Calculated properties

When Fe7P4 [P-6m2] is calculated with r2SCAN, the calculated band gap is 0.00 eV.

We ran HSE06 on Li2HoIO6 [R-3] (remark: 4f levels left out) and found that its calculated band gap is 4.92 eV.

We ran HSE06 on BaCd2BiSb [P3m1] and found that its calculated band gap is 0.15 eV.

When SrCaCu2Sb2 [P-3m1] is calculated with HSE06, the calculated band gap is 0.33 eV.

We ran HSE06 on ReTeS [F-43m] and found that its calculated band gap is 0.57 eV.

We ran r2SCAN on MoPd12Ga3 [P4/mmm] and found that its calculated band gap is 0.00 eV.

We ran r2SCAN on Ba2ScAlO5 [Cm] and found that its calculated band gap is 2.36 eV.

When NiScO(BO3) [Pmc21] is calculated with HSE06, the calculated band gap is 4.63 eV.